First-principles data

* SiO2 on Si(001) (model 4), Si atom (bonded to 4 O at 1.60 to 1.63 Å; 7.9 Å into the amorphous SiO2 from the interface) in a stack: HSE06 ΔSCF (remark: atoms' shifts narrowly missed their lab check; one small model of the interface; the frozen core made Si's shifts 12% too large in test molecules; includes this model's interface dipole) ΔBE(Si 2p) vs. the mean in the Si interior 4.10 eV
* SiO2/4H-SiC(11-20) stack, Si atom (bonded to 4 C at 1.88 to 1.89 Å; 6.9 Å into the 4H-SiC from the interface) in a stack: r²SCAN ΔSCF on HSE06 geometries (remark: atoms' shifts narrowly missed their lab check; one small model of the interface; the frozen core made Si's shifts 12% too large in test molecules) E_B − ⟨E_B⟩ for Si 2p (average taken inside the 4H-SiC) 0.01 eV
* diamond cubic Si in Fd-3m, Re on Si's site, charge -1, atom: Si with 1 Re at 2.34 Å and 3 Si at 2.36 Å, 2.3 Å from the defect: HSE06 ΔSCF on r²SCAN geometries (remark: such values missed their lab check; one k-point can split like atoms by about 0.3 eV; the frozen core may make Si's shifts 10 to 20% too large) ΔBE(Si 2p) vs. defect-free bulk -0.85 eV
* 4H-SiC in P63mc, no. 186, S_C center, 4H polytype, charge +2, on the C site with 4 Si at 1.88 to 1.90 Å, atom: Si with 3 C at 1.83 to 1.84 Å and 1 S at 2.18 Å, 2.2 Å from the defect: r²SCAN ΔSCF (remark: such values missed their lab check; the frozen core may make Si's shifts 10 to 20% too large) Si 2p XPS chemical shift vs. the equivalent site in the defect-free crystal 1.38 eV, ΔE_B(Si 2p) relative to the perfect-crystal Si site average 1.36 eV, initial-state component of the silicon 2p XPS chemical shift, referenced to the same crystallographic site in the defect-free host 1.39 eV, final-state relaxation contribution to the Si 2p BE shift from the perfect-lattice value at the same site -0.01 eV